Calculated properties

vdW-DF-cx gives Ba$_{2}$CaSb$_{2}$ (P$\bar{3}$m1) an E$_{f}$ of -1.05 eV atom⁻¹. revTPSS predicts that Li$_{2}$Na$_{2}$O$_{4}$Sn (C2/m) (remark: doubtful: it includes the strain energy of another functional's geometry) has an E$_{f}$ of -1.81 eV atom⁻¹. rev-vdW-DF2 predicts that MgCdS2 (P1) (remark: doubtful: it includes the strain energy of another functional's geometry) has an E$_{f}$ of -1.08 eV atom⁻¹. PET-OMAD-S (machine-learned potential) gives In6P4AsSb (P3m1) an E$_{f}$ of -0.15 eV atom⁻¹. DFT-r2SCAN gives F$_{2}$LuS$_{2}$Sc (Imma) an E$_{f}$ of -3.13 eV atom⁻¹. DFT-PBEsol gives BaIn$_{2}$MgPd$_{2}$ (P$\bar{3}$m1) an E$_{f}$ of -0.57 eV atom⁻¹. DFT (LDA) predicts that InYAl (P63/mmc) has an E$_{f}$ of -0.54 eV atom⁻¹. DFT (LDA) predicts that MgCu2Ga (P4/mmm) has an E$_{f}$ of -0.11 eV atom⁻¹. r²SCAN+D3(BJ) predicts that BaN$_{6}$ (Fddd) has an E$_{f}$ of -0.27 eV atom⁻¹. As measured, BaN6 (P21/m) has a formation enthalpy of -22.3 kJ/mol (298.15 K). DFT-r2SCAN predicts that Ga$_{2}$Ni$_{3}$Y (Cmmm) has an E$_{f}$ of -0.54 eV atom⁻¹. revTPSS gives IrNi$_{3}$Y$_{2}$ (R$\bar{3}$m) an E$_{f}$ of -0.52 eV atom⁻¹. MACE-MPA-0 (machine-learned potential) gives BiHgOTe (C2) an E$_{f}$ of -0.62 eV atom⁻¹. DFT-PBEsol gives CN$_{3}$TiW$_{3}$ (P4mm) an E$_{f}$ of -0.50 eV atom⁻¹. vdW-DF-cx gives TiMoCo6 (P4/mmm) (remark: doubtful: it includes the strain energy of another functional's geometry) an E$_{f}$ of -0.21 eV atom⁻¹. PET-OMAD-S (machine-learned potential) gives β-SiZr an E$_{f}$ of -1.03 eV atom⁻¹. Experiment gives SiZr (FeB type, Pnma) a formation enthalpy of -37 kcal/mol (298 K). DFT-HSE06 predicts that BRh$_{3}$Zr (Pm$\bar{3}$m) has an E$_{f}$ of -0.98 eV atom⁻¹. BEEF-vdW gives AgNb$_{2}$ (I4/mmm) an E$_{f}$ of 0.17 eV atom⁻¹. DFT-PBEsol gives CuO$_{4}$Pb$_{2}$ (I4/mmm) an E$_{f}$ of -0.77 eV atom⁻¹. DFT-HSE06 gives NP$_{2}$W$_{3}$ (R32) (remark: doubtful: it includes the strain energy of another functional's geometry) an E$_{f}$ of -0.05 eV atom⁻¹. DFT-PBEsol predicts that CNO$_{2}$Y$_{4}$ (I4/mmm) has an E$_{f}$ of -2.17 eV atom⁻¹. MS-PBEl predicts that MgZr3P (Pm-3m) has an E$_{f}$ of -0.37 eV atom⁻¹. PET-OMAD-S (machine-learned potential) predicts that ordered Ga$_{0.625}$Al$_{0.375}$Sb$_{0.25}$As$_{0.75}$ (Amm2) has an E$_{f}$ of -0.28 eV atom⁻¹. r²SCAN+D3(BJ)-ATM predicts that In4AlBi5 (I-4) (remark: doubtful: it includes the strain energy of another functional's geometry) has an E$_{f}$ of -0.04 eV atom⁻¹. DFT-PBEsol gives CuLa$_{2}$LiSi$_{2}$ (P$\bar{6}$m2) an E$_{f}$ of -0.55 eV atom⁻¹. DFT-PBEsol predicts that Ge$_{4}$TaV$_{4}$W$_{3}$ (I4mm) has an E$_{f}$ of -0.11 eV atom⁻¹. vdW-DF3-opt1 predicts that BaMg$_{3}$Se$_{4}$ (Pm$\bar{3}$m) has an E$_{f}$ of -1.23 eV atom⁻¹. DFT-r2SCAN predicts that dolomite CaMgC2O6 (R-3) has an E$_{f}$ of -2.35 eV atom⁻¹. Experiment gives CaMgC2O6 (R-3) a formation enthalpy of -2326.3 kJ/mol (dolomite, 298 K). SCAN predicts that ordered PbGe$_{0.75}$Sn$_{0.25}$ (P3m1) has an E$_{f}$ of 0.21 eV atom⁻¹. HSE06+D3(BJ) predicts that BiSSbSe$_{2}$ (P3m1) has an E$_{f}$ of -0.36 eV atom⁻¹. revTPSS gives ordered Hf$_{0.25}$Ti$_{0.5}$Zr$_{0.25}$N (P3m1) an E$_{f}$ of -1.72 eV atom⁻¹. OFR2 predicts that AgBr$_{6}$Fr$_{2}$Lu (Fm$\bar{3}$m) has an E$_{f}$ of -1.80 eV atom⁻¹. DFT-r2SCAN gives PdGe (P213) an E$_{f}$ of -0.27 eV atom⁻¹.